Computed values

cubic TaMnFeSn in F-43m, cubic, (110) surface plane, 10.7 Å film by DFT (PBEsol) (remark: doubtful) => work function 4.64 eV
orthorhombic TiRuBi2O8 in Amm2, orthorhombic by SevenNet-0 (machine-learned potential) (remark: doubtful: the cell and its end members may not have kept one structure) => energy of mixing from RuBiO4 and TiBiO4 in the Cmcm structure -27.31 meV/atom
orthorhombic MgPb2S3 in Immm, orthorhombic by r2SCAN meta-GGA => formation energy -0.96 eV/atom
monoclinic Ag3Al in C2/c, monoclinic, palladium-on-silver substitution (Pd_Ag) (next to 8 Ag and 4 Al), 1 in 24 by DFT (PBEsol) => substitution energy -0.88 eV
monoclinic Ag2SnBiTe4 in P2/m, monoclinic, tungsten-on-bismuth substitution (W_Bi), 1 in 4 by r2SCAN meta-GGA => lattice constant a 7.395 Å, lattice constant b 4.340 Å, lattice constant c 7.491 Å
monoclinic Li3Lu3SeS5 in Cm, monoclinic by r2SCAN+rVV10 => volume 19.5 Å³/atom
YWN3 in Cmcm, (001) surface, 12.0 Å film by r2SCAN+rVV10+SOC (remark: doubtful: it includes the strain energy of another functional's geometry) => surface energy 1.49 J/m2
cheremnykhite (Pb3Zn3V2TeO14) by r2SCAN+rVV10 => theoretical widest gap near the Fermi level 3.416 eV, theoretical gap between filled and empty levels 3.416 eV [measured: band gap = 3.68 eV (trigonal)]
monoclinic Ba3Hg10In in C2/m, monoclinic, neutral indium-on-mercury antisite (In_Hg) (11-fold site), 28-atom cell, from the pure elements by HSE06 hybrid DFT (remark: doubtful: it includes the strain energy of another functional's geometry) => formation energy -0.02 eV
rhombohedral PdTe (palladium monotelluride) in R-3m, rhombohedral, arsenic-on-tellurium substitution (As_Te), 1 in 14 by HSE06 hybrid DFT => density of states within about 0.4 eV of the Fermi level 0.407 states/eV per atom
orthorhombic UMoC2 in Pnma, orthorhombic by SCAN+rVV10 => density of states within about 0.4 eV of the Fermi level 0.911 states/eV per atom
rhombohedral ZrCo3B2 in R-3m, rhombohedral, tungsten-on-zirconium substitution (W_Zr) (site 1 of 2), 1 in 6 by r2SCAN meta-GGA => lattice constant a 8.349 Å, lattice constant c 8.857 Å, mean distance from the doped site to its 20 nearest neighbours 2.873 Å, change in volume per atom -1.405 %
rhombohedral HfZn3Ga3 in R-3m, rhombohedral by HSE06 hybrid DFT => density of states within about 0.4 eV of the Fermi level 0.234 states/eV per atom, shear modulus (Hill average) 49.72 GPa, Young's modulus (Hill average) 123.9 GPa, elastic constant C11 177.1 GPa, elastic constant C12 53.65 GPa, elastic constant C13 31.45 GPa
cubic AuCuSi in F-43m, cubic by vdW-DF3-opt1 => lowest optical phonon at the zone centre (negative if imaginary) 127.4 cm⁻¹
MgNi2Ga, thin (110)-oriented layer, about 8 Å thick by mBEEF (remark: doubtful) => density of states within about 0.2 eV of the Fermi level 0.471 states/eV per atom
InGa4Al2As7 in R3m, neutral Al-on-As antisite (site 5 of 7), 42-atom cell, from the pure elements by PBEsol+D3 (remark: doubtful: it includes the strain energy of another functional's geometry) => formation energy 2.46 eV
orthorhombic In3GaSe3S in Pmc21, orthorhombic, two-dimensional crystal, 1 layer by r2SCAN+D3(BJ) => cleavage energy 0.26 J/m2
orthorhombic CsTlCu2Cl4 in I222, orthorhombic by r2SCAN meta-GGA => hole mass (harmonic mean over directions) 2.192 m_e
trigonal PbRuTeO6 in P312, trigonal, (11-20) surface plane, 5.3 Å film by DFT (PBEsol) => surface energy 0.44 J/m2
orthorhombic Pb3SnS2Se2 in Pmm2, orthorhombic, neutral lead vacancy (V_Pb) (site 2 of 3), 32-atom cell, from the pure elements by MACE-MPA-0 (machine-learned potential) => formation energy 1.33 eV
tetragonal In8As7Sb in P-4m2, tetragonal, neutral arsenic vacancy (V_As) (site 1 of 3), 32-atom cell, from the pure elements by PET-OMAD-S+D3(BJ) (machine-learned potential) => formation energy 2.13 eV
orthorhombic Ti2O3 (dititanium trioxide) in Immm, orthorhombic, zirconium-on-titanium substitution (Zr_Ti), 7.14% Zr by DFT-LDA => density of states within about 0.4 eV of the Fermi level 0.444 states/eV per atom
monoclinic Zn2SiF8 in C2/m, monoclinic, (100) surface plane, 8.7 Å film by HSE06 hybrid DFT => ionization potential 9.86 eV
AuCd-type MoPt, (110) surface plane, 7.0 Å film by HSE06 hybrid DFT (remark: doubtful: it includes the strain energy of another functional's geometry) => surface energy 3.10 J/m2